{"compound": "the gas-phase ligand exchange MoF5 + Zn(C2H5)2 → Mo(C2H5)F4 + Zn(C2H5)F", "method": "ωB97X-D3(BJ)", "r(Mo–F) of the reacting bond in the first reactant [Å]": 1.81, "Mayer bond index for the Mo-F bond that reacts in the first reactant": 0.96, "Hirshfeld atomic charge on molybdenum in reactant 1 [e]": 1.08, "Zn–C bond length (reacting bond, second reactant) [Å]": 1.96, "MBO(Zn–C) for the reacting bond in the second reactant": 0.97, "Hirshfeld partial charge on the Zn atom of the second reactant [e]": 0.48}
{"compound": "gaseous MoF2Cl4⁺", "system": "doublet, cation of: tetrachlorodifluoromolybdenum", "method": "ωB97X-D3(BJ)", "center-to-ligand Mo-F separation [Å]": 1.801, "shortest distance from the central molybdenum atom to a ligand chlorine atom [Å]": 2.163, "center-to-ligand d_max(Mo–Cl) [Å]": 2.390, "smallest angle between two Mo–Cl bonds at the same Mo atom [degrees]": 63, "θ_max(Cl–Mo–Cl) [degrees]": 156, "minimum Cl-Mo-F angle [degrees]": 86}
{"compound": "gaseous MoF(NH2)", "system": "name: amidofluoromolybdenum", "method": "ωB97X-D3(BJ)", "Mo–F interatomic distance [Å]": 1.907, "Mo–N interatomic distance [Å]": 1.941, "θ_F-Mo-N [degrees]": 140}
{"compound": "TS(MoO2F2 + SiH4 → MoO2(SiH3)F + HF, gas-phase silylation)", "system": "on the S = 0 spin surface", "method": "ωB97X-D3(BJ)", "breaking molybdenum–fluorine bond distance [Å]": 2.13, "Mayer bond order for the Mo-F bond being cleaved": 0.38, "breaking hydrogen–silicon bond distance [Å]": 1.85, "Mayer bond order for the H-Si bond being cleaved": 0.29, "forming Mo–Si bond length [Å]": 2.75, "forming-bond Mo-Si Mayer BO": 0.66}
{"compound": "MoF6 + AlH(CH3)2 → MoHF5 + Al(CH3)2F TS (ligand exchange, gas phase)", "system": "step 2 of the 2-step singlet mechanism", "method": "ωB97X-D3(BJ)", "molybdenum–fluorine distance for the bond that the reaction cleaves [Å]": 2.25, "Mayer bond order for the molybdenum–fluorine bond that undergoes cleavage in the reaction": 0.32, "aluminum–hydrogen distance for the bond that the reaction cleaves [Å]": 2.16, "Mayer bond order for the aluminum–hydrogen bond that undergoes cleavage in the reaction": 0.08, "Mo–H separation for the bond created by the reaction [Å]": 1.68, "Mayer bond index of the Mo-H bond that the reaction creates": 0.84}
{"compound": "the transition state of the gas-phase reaction MoOF4 + SiH(OSiH3)3 → MoO(Si(OSiH3)3)F3 + HF", "system": "singlet path; second reactant: a molecular model of a hydride; surface modeled: silica", "method": "ωB97X-D3(BJ)", "remark": "another of the model's groups binds in the highest saddle, which may lie too low", "breaking molybdenum–fluorine bond distance [Å]": 2.14, "Mayer bond order for the Mo-F bond being cleaved": 0.49, "breaking hydrogen–silicon bond distance [Å]": 1.80, "Mayer bond order for the H-Si bond being cleaved": 0.31, "forming Mo–Si bond length [Å]": 2.63, "forming-bond Mo-Si Mayer BO": 0.63}
{"compound": "gaseous MoF6", "system": "name: molybdenum hexafluoride", "method": "ωB97X-D3(BJ)", "center-to-ligand Mo-F separation [Å]": 1.817, "smallest angle between two Mo–F bonds at the same Mo atom [degrees]": 90, "θ_max(F–Mo–F) [degrees]": 180}
{"compound": "gaseous MoF2(OH)", "system": "name: difluoro(hydroxo)molybdenum", "method": "ωB97X-D3(BJ)", "center-to-ligand Mo-F separation [Å]": 1.869, "Mo–O interatomic distance [Å]": 1.874, "θ(F–Mo–F) [degrees]": 122, "θ_F-Mo-O [degrees]": 119}